{"formula": "V₃Mo₄", "sg": "I4/mmm", "case": "(110) biaxial strain, ε = -1.5%", "xc": "DFT-PBEsol", "DOS within ~0.2 eV of EF [states/eV per atom]": 0.601, "ΔE vs. the undeformed cell [meV/atom]": 7.530, "half-trace of the in-plane stress tensor (compression negative) [GPa]": -5.548}
{"formula": "CrTa₄NbB₆", "sg": "P2/m", "xc": "DFT-r2SCAN", "compression modulus [GPa]": 256}
{"formula": "C₃H₂₀N₄Se₁₀", "sg": "Fmm2", "case": "keeping the C₃H₂₀N₄S₁₀ lattice", "xc": "HSE06+D3", "mean nearest-neighbor separation [angstrom]": 1.340, "d_avg (Se site to first-shell neighbours) [angstrom]": 1.714}
{"formula": "Ca₂Pd₂Al", "sg": "Fdd2", "xc": "PET-OMat-S (machine-learned potential)", "remark": "without LO-TO splitting", "ω_max(Γ) [1/cm]": 332}